HSE06 predicts that Al-site W (W_{Al}) in monoclinic Al7BN8 (Cm) (ordered compound, not a random alloy, Wyckoff site 4b, 4 × N at d_avg = 1.90 Å) (remark: spin-orbit coupling matters here, and is left out; less sure for a partly filled d or f shell; the host's gap may be too narrow) has a trap level E_t − E_v (-1/0) of 3.79 eV and a trap depth E_c − E_t (-1/0) of 1.27 eV.
HSE06 gives a defect pair of O in an interstitial position and H in an interstitial position (O_{i}–H_{i}) in β-trisilicon tetranitride (spin state with total moment 1 μB for defect charge 0 and 0 μB for defect charge -1, metastable form of the defect at charge -1) (remark: one charge is never the lowest (negative U)) a trap level E_t − E_v (-1/0) of 1.31 eV and a trap depth E_c − E_t (-1/0) of 4.46 eV.
r²SCAN with HSE06 band edges + a hydrogenic model with r²SCAN's band mass gives O-site Cl (Cl_{O}) in cubic magnesium monoxide (Fm-3m) (remark: the host's gap may be too narrow; this method missed its lab check) a trap level E_t − E_v (0/+1) of 6.49 eV and a trap depth E_c − E_t (0/+1) of 0.05 eV.
HSE06 predicts that substitutional Te (Te_{Si}) in c-elemental silicon (remark: a less sure level; may be too deep) has a trap level E_t − E_v (0/+1) of 0.95 eV and a trap depth E_c − E_t (0/+1) of 0.19 eV. Measurements on Si (Fd-3m) find a defect level below the conduction band of 198.8 meV (for Te, neutral substitutional donor, ground state 1s(A1)) and a defect level below the conduction band of 202 meV (for Te, donor, thermal ionisation energy).
r²SCAN with HSE06 band edges predicts that substitutional Mo (Mo_{Ge}) in alpha-germanium (remark: an unsure finite-size correction; spin-orbit coupling matters here, and is left out; less sure for a partly filled d or f shell; a charge may not be stable; this method missed its lab check) has a trap level E_t − E_v (-1/0) of 0.68 eV and a trap depth E_c − E_t (-1/0) of 0.08 eV.
HSE06 gives Mo in an interstitial position (Mo_{i}) in 4H-carborundum (P63mc) (lowest formation energy configuration for each q) (remark: not checked against measurements) a trap level E_t − E_v (0/+1) of 1.85 eV, a ∂(ε(+1/0) − E_VBM)/∂P of -3 meV/GPa and a rate of change with pressure of E_C − E_T for the (+1/0) level of 5 meV/GPa.
DD-r²SCAN gives Sb on N's site in wurtzite GaN (P63mc) (net spin 1 μB at charge +3 and 2 μB at charge +2) (remark: the spin is unsure) a trap level E_t − E_v (+2/+3) of 0.30 eV and a trap depth E_c − E_t (+2/+3) of 3.39 eV.
HISS gives a vacancy of La in hexagonal La2O3 (P-3m1) (net spin 1 μB at charge -2 and 0 μB at charge -3) (remark: one charge is never the lowest (negative U); this method missed its lab check) a trap level E_t − E_v (-3/-2) of 1.45 eV and a trap depth E_c − E_t (-3/-2) of 4.44 eV.